Simulation summary

6H-perovskite Ba3NdRu2O9 (P63/mmc, No. 194)
functional: DFT-r2SCAN
Ba 5p orbital occupancy per atom: 5.9
barycentre of the filled part of the Ba 5p band referenced to the valence band edge E_v: -12.25 eV
Nd 5d orbital occupancy per atom: 1.4
barycentre of the filled part of the Nd 5d band referenced to the valence band edge E_v: -3.72 eV
Ru 4d orbital occupancy per atom: 5.7
barycentre of the filled part of the Ru 4d band referenced to the valence band edge E_v: -4.31 eV

MnRh4Ga3 (R-3m, No. 166)
functional: DFT-r2SCAN
Mn 3d orbital occupancy per atom: 5.5
mean energy of the filled manganese 3d states measured from the Fermi level: -2.99 eV
Rh 4d orbital occupancy per atom: 8.4
mean energy of the filled rhodium 4d states measured from the Fermi level: -2.90 eV
Ga 4s orbital occupancy per atom: 1.0
mean energy of the filled gallium 4s states measured from the Fermi level: -7.82 eV

BaCd2SbP (P3m1)
functional: r²SCAN+rVV10
Ba 5p orbital occupancy per atom: 6.0
mean energy of the filled barium 5p states measured from the Fermi level: -13.80 eV
Cd 4d orbital occupancy per atom: 10
mean energy of the filled cadmium 4d states measured from the Fermi level: -9.17 eV
Sb 5s orbital occupancy per atom: 1.8
mean energy of the filled antimony 5s states measured from the Fermi level: -9.27 eV

C6H3ONCl4 (P-1, No. 2)
functional: r²SCAN+rVV10
C 2p orbital occupancy per atom: 2.4
barycentre of the filled part of the C 2p band referenced to the valence band edge E_v: -5.43 eV
H 1s orbital occupancy per atom: 0.6
barycentre of the filled part of the H 1s band referenced to the valence band edge E_v: -7.15 eV
O 2p orbital occupancy per atom: 4.5
barycentre of the filled part of the O 2p band referenced to the valence band edge E_v: -4.06 eV

Fr2LiNbS4 (P-1, No. 2)
functional: r²SCAN+rVV10
Nb 4d orbital occupancy per atom: 3.9
S 3p orbital occupancy per atom: 4.8
barycentre of the filled part of the S 3p band referenced to the valence band edge E_v: -1.33 eV

RbKSnSe2S (P-1, No. 2)
functional: r²SCAN+rVV10
Rb 4p orbital occupancy per atom: 6.0
barycentre of the filled part of the Rb 4p band referenced to the valence band edge E_v: -10.13 eV
K 3p orbital occupancy per atom: 6.0
barycentre of the filled part of the K 3p band referenced to the valence band edge E_v: -12.90 eV
Sn 5s orbital occupancy per atom: 1.2
barycentre of the filled part of the Sn 5s band referenced to the valence band edge E_v: -7.64 eV

Rb2Tl3PuO6 (C2/m, No. 12)
functional: r²SCAN+U
Pu 6d orbital occupancy per atom: 1.7
barycentre of the filled part of the Pu 6d band referenced to the valence band edge E_v: -3.98 eV
Pu 5f orbital occupancy per atom: 4.7
barycentre of the filled part of the Pu 5f band referenced to the valence band edge E_v: -2.13 eV
O 2p orbital occupancy per atom: 4.7
barycentre of the filled part of the O 2p band referenced to the valence band edge E_v: -2.31 eV

LaAu3(CN)6·3H2O (P63/mcm, No. 193)
functional: r²SCAN+rVV10
La 5d orbital occupancy per atom: 1.2
barycentre of the filled part of the La 5d band referenced to the valence band edge E_v: -5.23 eV
La 4f orbital occupancy per atom: 0.2
barycentre of the filled part of the La 4f band referenced to the valence band edge E_v: -4.39 eV
Au 5d orbital occupancy per atom: 9.5
barycentre of the filled part of the Au 5d band referenced to the valence band edge E_v: -3.28 eV

BaSm2PtO5 (P4/mbm, No. 127)
functional: DFT-r2SCAN
O 2p orbital occupancy per atom: 5.0
barycentre of the filled part of the O 2p band referenced to the valence band edge E_v: -3.00 eV

Y2Mo4Si3C3 (C2/c, No. 15)
functional: DFT-r2SCAN
Y 4d orbital occupancy per atom: 2.2
Mo 4d orbital occupancy per atom: 5.2
mean energy of the filled molybdenum 4d states measured from the Fermi level: -3.39 eV
Si 3p orbital occupancy per atom: 2.8
mean energy of the filled silicon 3p states measured from the Fermi level: -4.01 eV
C 2p orbital occupancy per atom: 3.1

AgCdRhCl6 (P-31c)
functional: DFT-r2SCAN
Cl 3p orbital occupancy per atom: 5.5
barycentre of the filled part of the Cl 3p band referenced to the valence band edge E_v: -2.82 eV

La2Ni4Sb3As (P-4m2)
functional: DFT-r2SCAN
As 4p orbital occupancy per atom: 3.6
mean energy of the filled arsenic 4p states measured from the Fermi level: -3.97 eV

Ag4AuF (P4/mmm, No. 123)
functional: DFT-r2SCAN
Ag 4d orbital occupancy per atom: 9.9
mean energy of the filled silver 4d states measured from the Fermi level: -4.33 eV
Au 5d orbital occupancy per atom: 9.8
mean energy of the filled gold 5d states measured from the Fermi level: -4.31 eV
F 2p orbital occupancy per atom: 5.7
mean energy of the filled fluorine 2p states measured from the Fermi level: -4.93 eV

Sr6RhPt (P-31c, No. 163)
functional: DFT-r2SCAN
Rh 4d orbital occupancy per atom: 9.2
mean energy of the filled rhodium 4d states measured from the Fermi level: -1.64 eV
Pt 5d orbital occupancy per atom: 9.6
mean energy of the filled platinum 5d states measured from the Fermi level: -2.92 eV

C4H4N2O10V4Zn (Cmcm, No. 63)
functional: r²SCAN+rVV10
Zn 3d orbital occupancy per atom: 9.9
barycentre of the filled part of the Zn 3d band referenced to the valence band edge E_v: -6.21 eV
V 3d orbital occupancy per atom: 3.0
barycentre of the filled part of the V 3d band referenced to the valence band edge E_v: -4.82 eV
C 2p orbital occupancy per atom: 2.4
barycentre of the filled part of the C 2p band referenced to the valence band edge E_v: -6.87 eV

Mg2Ag2Ga3 (C2/m)
functional: DFT-r2SCAN
Ag 4d orbital occupancy per atom: 9.7
mean energy of the filled silver 4d states measured from the Fermi level: -5.91 eV
Ga 4s orbital occupancy per atom: 1.3
mean energy of the filled gallium 4s states measured from the Fermi level: -6.67 eV
Ga 4p orbital occupancy per atom: 2.7
mean energy of the filled gallium 4p states measured from the Fermi level: -3.52 eV